Simulation summary

Cr2Ir (space group Fd-3m), +0.5% biaxial strain in the (001) plane / r2SCAN meta-GGA / crystallographic density Dx: 13.42 g cm⁻³ / nearest-neighbor distance averaged over all atoms: 2.477 Å / shortest Ir–X distance (X in the first shell): 2.742 Å / maximum distance from Ir to its first-shell neighbors: 2.877 Å / ε⊥ (normal to the (001) plane): -0.450 %
NaInO2 (space group I-42d) / r2SCAN meta-GGA / crystallographic density Dx: 4.569 g cm⁻³ / nearest-neighbor distance averaged over all atoms: 2.131 Å / cell length a: 5.456 Å / unit-cell edge length c: 8.293 Å / average nearest-neighbor distance at the 4-coordinate O site: 2.196 Å
AgAlSTe (space group C2), C2 order / r2SCAN meta-GGA / crystallographic density Dx: 4.807 g cm⁻³ / nearest-neighbor distance averaged over all atoms: 2.454 Å / cell length a: 8.580 Å / b-axis lattice constant: 11.01 Å / unit-cell edge length c: 8.616 Å / interaxial angle β in the conventional cell: 91.05 degrees
TiSn2S6 (space group R-3) / r2SCAN+D3(BJ) / crystallographic density Dx: 4.000 g cm⁻³ / nearest-neighbor distance averaged over all atoms: 2.487 Å / cell length a: 6.242 Å / unit-cell edge length c: 17.63 Å / average nearest-neighbor distance at the 6-coordinate Ti site: 2.468 Å
Hf3Ta3Si4 (space group Amm2) / r2SCAN meta-GGA / crystallographic density Dx: 11.87 g cm⁻³ / nearest-neighbor distance averaged over all atoms: 2.550 Å / cell length a: 3.641 Å / b-axis lattice constant: 9.592 Å / unit-cell edge length c: 9.539 Å / average nearest-neighbor distance at the 6-coordinate Hf site: 2.718 Å
Ru3Ge (space group Fm-3m) / r2SCAN meta-GGA / crystallographic density Dx: 11.10 g cm⁻³ / nearest-neighbor distance averaged over all atoms: 2.634 Å / cell length a: 6.082 Å / average nearest-neighbor distance at the 8-coordinate Ru site: 2.634 Å
La3SnC2 (space group I4/mmm) / r2SCAN meta-GGA / crystallographic density Dx: 6.222 g cm⁻³ / nearest-neighbor distance averaged over all atoms: 2.543 Å / cell length a: 5.317 Å / unit-cell edge length c: 10.56 Å / average nearest-neighbor distance at the 5-coordinate C site: 2.605 Å
NaCP (space group Cm), at 0.5 GPa / r2SCAN meta-GGA / crystallographic density Dx: 1.691 g cm⁻³ / nearest-neighbor distance averaged over all atoms: 1.904 Å / average distance from the P site to the atoms in its nearest-neighbour shell: 1.587 Å
Ti3SiC (space group Pm-3m) / r2SCAN meta-GGA / crystallographic density Dx: 4.383 g cm⁻³ / nearest-neighbor distance averaged over all atoms: 2.227 Å / cell length a: 4.113 Å / average nearest-neighbor distance at the 12-coordinate Si site: 2.909 Å
Ta2MoCoIr2Si3 (space group Amm2) / GGA-PBEsol / crystallographic density Dx: 13.06 g cm⁻³ / nearest-neighbor distance averaged over all atoms: 2.416 Å / cell length a: 3.796 Å / b-axis lattice constant: 10.60 Å / unit-cell edge length c: 6.228 Å / average nearest-neighbor distance at the 15-coordinate Ta site: 2.902 Å
BiVAs2 (space group R3m) / rev-vdW-DF2 / crystallographic density Dx: 8.167 g cm⁻³ / nearest-neighbor distance averaged over all atoms: 2.704 Å / cell length a: 3.300 Å / unit-cell edge length c: 26.50 Å / average nearest-neighbor distance at the 3-coordinate V site: 2.505 Å
PbHgSe2 (space group P4/mmm) / r2SCAN meta-GGA / crystallographic density Dx: 8.694 g cm⁻³ / nearest-neighbor distance averaged over all atoms: 2.912 Å / cell length a: 4.061 Å / unit-cell edge length c: 13.11 Å / average nearest-neighbor distance at the 10-coordinate Se site: 3.325 Å